Simulation summary

HSE06 gives Mg on Hf's site next to a vacancy of O in HfZrO4 (Pc) (polar orthorhombic phase, Hf and Zr in alternate (001) planes, charge -1, spin 1/2, on the O site with 2 Hf and 1 Zr at a mean 2.11 Å, about C1 symmetry, nucleus: Zr with 7 O at 2.04 to 2.28 Å, 3.54 Å from the atom with the most spin) (remark: the isotropic part is numerically unsure by about 3 MHz; the isotropic part lacks core polarization) a principal ⁹¹Zr hyperfine value (smallest in size) of -12.3 MHz, a principal ⁹¹Zr hyperfine value (middle in size) of -13.3 MHz and a principal ⁹¹Zr hyperfine value (largest in size) of -14.6 MHz.
HSE06 predicts that the oxygen vacancy paired with a niobium dopant on a zirconium site in baddeleyite (zirconium dioxide) (charge 0, spin 1/2, on the O site with 4 Zr at a mean 2.21 Å, about C1 symmetry, nucleus: Zr with 6 O at 2.04 to 2.25 Å, 3.46 Å from the atom with the most spin) (remark: hardly checked against measurements for such a metal; the isotropic part is numerically unsure by about 3 MHz; the isotropic part lacks core polarization) has a principal ⁹¹Zr hyperfine value (smallest in size) of 5.61 MHz, a principal ⁹¹Zr hyperfine value (middle in size) of 8.26 MHz and a principal ⁹¹Zr hyperfine value (largest in size) of 8.46 MHz.